We ran transition-state theory on r²SCAN+rVV10 on the reaction [C2H3O2]* + HfCp(OMe)3 → OMe* + [C2H3O2]Hf(C5H5)(OMe)2* (HfCp(OMe)3 = (cyclopentadienyl)trimethoxohafnium) at a full inhibitor layer of acetic acid (bound by AcOH + OH* → C2H3O2* + H2O; 6.7 per nm²), less one molecule per cell, on amorphous HfO2 with 6.7×10¹⁴ OH/cm² (1.19 nm² supercell, gas pressure 10 Pa) (remark: not checked against measurements; a higher saddle may lie on the way; an unconfirmed saddle; one patch of a glass that a learned potential made; with estimated vibrations) and found that its log10 of the net rate per site in s⁻¹ at 150 °C, ignoring competing reactions is -11.9, its log10 of the net rate per site in s⁻¹ at 250 °C, ignoring competing reactions is -11.0 and its log10 of the net rate per site in s⁻¹ at 350 °C, ignoring competing reactions is -10.5.
When the reaction Ru(PhEt)(Et-chd) → Ru(PhEt)* + Et-chd (with further changes of bonds; Ru(PhEt)(Et-chd) = (1-ethyl-1,4-cyclohexadiene)(ethylbenzene)ruthenium) on O-terminated TiN(111) with 1 ML O on the sites of the next N layer and H on 1/3 of the O atoms (0.93 nm² supercell) is calculated with r²SCAN+rVV10 (remark: this method missed its lab check on barriers; crowded by its periodic images; from a constrained structure, not a true saddle), the activation barrier from the adsorbed state is 1.30 eV.
We ran rev-vdW-DF2//r²SCAN+rVV10 on bis(ethylcyclopentadienyl)ruthenium adsorbed on a full inhibitor layer of aniline (bound by aniline → C6H6N* + H*; 1.4 per nm²) on dehydrated amorphous SiO2 with 1.4 free OH groups per nm² and strained, exposed Si atoms (1.45 nm² supercell) (remark: not checked against measurements; one patch of a glass that a learned potential made; the slab has a lower form) and found that its ΔE_ads for the molecularly adsorbed state (negative = stable) is -0.85 eV.